r²SCAN predicts that Si3N4 [P6_3/m] (β-Si3N4-type structure, in biaxial tension in (11-20), equal strains in the plane, free along its normal) (remark: past the peak, where the crystal may have given way; past the first instability in r2SCAN) has a perpendicular strain ε_⊥ at an in-plane biaxial strain of 21% of -17.1 %. r²SCAN gives an ordered substitutional alloy with Pb occupying 1/16 of the Si sites in Si [Fd-3m] (neutral Si15Pb cell of symmetry F-43m, in shear on (111) along [11-2], other stresses relaxed) a normal strain ε_n across the shear plane at γ = 21% of 0.1 %, a normal strain ε_n across the shear plane at γ = 24.5% of 0.0 %, a normal strain ε_n across the shear plane at γ = 28% of -0.3 %, a normal strain ε_n across the shear plane at γ = 31.5% of -0.6 %, a normal strain ε_n across the shear plane at γ = 35% of -0.9 % and a normal strain ε_n across the shear plane at γ = 38.5% of -1.2 %.